DFT results

We ran GFN1-xTB (tight binding) on rock-salt PbSe in Fm-3m (strained +1.5% in shear between [110] and [001]) and found that its energy relative to the unstrained cell is 0.320 meV/atom and its shear stress is 0.269 GPa.